Simulation summary

formula & space group & case & functional & result \\
\hline
BaGe$_2$O$_4$ & P2$_1$/c & - & DFT (r2SCAN) & density 4.65 g/cm³; energy above competing phases 44 meV/atom; cohesive energy 5.17 eV/atom \\
MgInAlSiS6 & P3_1 & - & DFT (r2SCAN) & density 2.81 g/cm³; cohesive energy 4.06 eV/atom \\
Cu$_6$InP$_3$ & Pmm2 & - & r2SCAN+rVV10 & density 6.44 g/cm³; energy above competing phases 81 meV/atom; cohesive energy 3.87 eV/atom; states at Fermi level 0.34 per eV per atom \\
Ag$_{23}$Cd$_{15}$Zn$_6$S$_9$ & P$\bar{4}$m2 & - & r2SCAN+rVV10 & density 7.88 g/cm³; energy above competing phases 37 meV/atom; cohesive energy 2.78 eV/atom; states at Fermi level 0.18 per eV per atom \\
SrLa & Pm$\bar{3}$m & - & DFT (r2SCAN) & density 4.15 g/cm³; cohesive energy 2.66 eV/atom; states at Fermi level 1.72 per eV per atom \\
TiMn2GaC2 & P63/mmc & - & DFT (r2SCAN) & density 6.34 g/cm³; energy above competing phases -1 meV/atom; cohesive energy 5.31 eV/atom; states at Fermi level 0.40 per eV per atom \\
LiGa$_6$As$_9$ & F$\bar{4}$3m & - & DFT (r2SCAN) & density 4.99 g/cm³; energy above competing phases 113 meV/atom; cohesive energy 3.08 eV/atom; states at Fermi level 0.20 per eV per atom \\
Ge$_2$SiP$_4$ & Pbam & - & r2SCAN+rVV10 & density 3.22 g/cm³; energy above competing phases 27 meV/atom; cohesive energy 3.93 eV/atom \\
Fe$_6$GaB$_2$ & Immm & - & DFT (r2SCAN) & density 7.58 g/cm³; energy above competing phases 77 meV/atom; cohesive energy 4.93 eV/atom; states at Fermi level 0.47 per eV per atom \\
Sc$_2$ZrTaN$_5$ & Cm & - & DFT (r2SCAN) & density 6.29 g/cm³; energy above competing phases 66 meV/atom; cohesive energy 6.83 eV/atom \\
BaFe$_4$As$_4$ & P4/mmm & spin polarization neglected & DFT (r2SCAN) & density 6.48 g/cm³; cohesive energy 3.68 eV/atom; states at Fermi level 0.669 per eV per atom \\
CrAgAl$_2$ & P4/mmm & - & DFT (r2SCAN) & density 5.73 g/cm³; energy above competing phases 49 meV/atom; cohesive energy 3.50 eV/atom; states at Fermi level 0.30 per eV per atom \\